fluorite CaF2
functional: GGA-PBE
unit cell dimension a: 5.510 Å
measured: a = 5.46 Å (fluorite, 298 K)